First-principles data

According to r2SCAN ΔSCF on r2SCAN+rVV10 geometries, a surface Ru atom (bonded to H, 6 Al and 4 Ru, and to C and Ru of the adsorbate; 0.1 Å above the adsorbate-free surface's top heavy atom) beside intact adsorbed Ru(EtCp)2 on clean RuAl(110) slab (adsorbed at an areal density of 1.00/nm²) (remark: its lab check passed, but had no case like this; partly dissociated, with a bond stretched by over 18%; at best metastable, as a reacted form is lower) has a Ru 3d5/2 core-level shift with respect to the substrate line of 0.30 eV, an initial-state part of BE(Ru 3d5/2) − BE(substrate Ru 3d5/2) of 0.40 eV and a final-state component of the Ru 3d5/2 CLS (referenced to the substrate line) of -0.10 eV.